Within r2SCAN+rVV10, an orthorhombic Ag₂SO₄(011)/tetragonal SnO₂(100) stack is found to have an interfacial work of separation of 0.823 J m⁻², a minimum distance across the interface d_min of 2.12 angstrom and an interfacial dipole of -1.00 eV.

a tetragonal CuAl₂(101)/tetragonal AlInP₂(100) [zincblende (110)] stack was studied in r2SCAN+rVV10 (remark: this method failed a lab check: work of separation), where its interfacial work of separation equals 1.40 J m⁻².